DFT results

compound & symmetry & method & result \\
\hline
Sc$_{2}$HfNiIr$_{2}$Al$_{3}$ & Amm2, #38 & r2SCAN meta-GGA & Sc 3d orbital occupancy per atom 1.8; mean energy of the filled scandium 3d states measured from the Fermi level -2.42 eV; Hf 5d orbital occupancy per atom 3.0; mean energy of the filled hafnium 5d states measured from the Fermi level -3.02 eV; Ni 3d orbital occupancy per atom 8.9; mean energy of the filled nickel 3d states measured from the Fermi level -2.26 eV \\
BaSrMg2 & P4/mmm & r2SCAN meta-GGA & Ba 5p orbital occupancy per atom 6.0; mean energy of the filled barium 5p states measured from the Fermi level -14.12 eV \\
CuAuTe & C2/m, #12 & r2SCAN+rVV10 & Te 5p orbital occupancy per atom 4.4; mean energy of the filled tellurium 5p states measured from the Fermi level -3.38 eV \\
BaIrO$_{3}$ & C2/c, #15 & r2SCAN meta-GGA & Ba 5p orbital occupancy per atom 5.9; mean energy of the filled barium 5p states measured from the Fermi level -12.08 eV; Ir 5d orbital occupancy per atom 6.7; mean energy of the filled iridium 5d states measured from the Fermi level -3.74 eV; O 2p orbital occupancy per atom 5.0; mean energy of the filled oxygen 2p states measured from the Fermi level -4.23 eV \\
NaPbYO$_{3}$ & P2$_{1}$/m, #11 & r2SCAN+rVV10 & O 2p orbital occupancy per atom 5.0; centroid of the occupied O 2p PDOS (E$_{VBM}$ = 0) -1.83 eV \\
HoBe$_{3}$As$_{3}$ & R$\bar{3}$, #148 & r2SCAN meta-GGA & Ho 5d orbital occupancy per atom 1.9; As 4s orbital occupancy per atom 1.3; centroid of the occupied As 4s PDOS (E$_{VBM}$ = 0) -11.41 eV; As 4p orbital occupancy per atom 3.7; centroid of the occupied As 4p PDOS (E$_{VBM}$ = 0) -3.33 eV \\
Cu$_{5}$RuBr$_{12}$ & C2/m, #12 & r2SCAN+U+rVV10 & Cu 3d orbital occupancy per atom 9.6; centroid of the occupied Cu 3d PDOS (E$_{VBM}$ = 0) -3.45 eV; Ru 4d orbital occupancy per atom 6.8; centroid of the occupied Ru 4d PDOS (E$_{VBM}$ = 0) -2.27 eV; Br 4p orbital occupancy per atom 5.4; centroid of the occupied Br 4p PDOS (E$_{VBM}$ = 0) -3.01 eV \\
Ti$_{5}$Se$_{8}$ & C2/m, #12 & r2SCAN meta-GGA & Ti 3d orbital occupancy per atom 2.8; mean energy of the filled titanium 3d states measured from the Fermi level -2.80 eV; Se 4p orbital occupancy per atom 4.6; mean energy of the filled selenium 4p states measured from the Fermi level -3.63 eV \\